Task: estimate the r2SCAN+rVV10 result for the (110) surface of SnZn$_{26}$Te$_{27}$ (F-43m, No. 216).
Answer: surface energy per unit area 0.4 J m-2

Task: estimate the r²SCAN result for PaSiSe (I4/mmm).
Answer: shear modulus μ 66 GPa and elastic modulus 165 GPa